formula & symmetry & theory & result \\
\hline
SnZn2GeAs4 & I-4, #82 & r2SCAN & EFG tensor eigenvalue V_zz for As -17.0 ×10²¹ V/m²; asymmetry parameter of the electric field gradient at As 0.70; As quadrupolar coupling magnitude 128 MHz; highest ν_NQR(As) 68.9 MHz \\
Li3ScCd4 & P4/mmm & r2SCAN & formation energy from the elements -0.26 eV atom⁻¹ \\
CuPd3Ca2Ge4 & P-4m2, #115 & r2SCAN & absorption cross section per unit volume of a small sphere in water from 400 to 700 nm 37 μm²/μm³; absorption cross section per unit volume of a small sphere in water from 700 to 1350 nm 4.0 μm²/μm³ \\
MnAgF6 & I4/mmm, #139 & r2SCAN+U & ∂E_g/∂p -67.8 meV/GPa; calculated band gap volume deformation potential 4.56 eV; calculated direct band gap deformation potential ∂E_g,dir/∂ln V 4.36 eV; slope of ln(magnetic moment) vs. ln(volume) -0.01; bulk modulus B 67.3 GPa \\
HfFeAl & P-62m & r2SCAN & net magnetization 0.10 μB per atom \\
SnCs2As & Pbcm, #57 & r2SCAN+rVV10 & average volume per atom 37.9 Å³ per atom \\
Eu2Ba3Si2N6 & C2/c, #15 & r2SCAN & distance to the convex hull 16 meV/atom; cohesive energy per atom 4.93 eV atom⁻¹; theoretical density 6.13 g/cc \\
CuRu5V4 & P4/mmm, #123 & r2SCAN & Im ε_inter at ħω = 3 eV 33; Im ε_inter at ħω = 5 eV 11 \\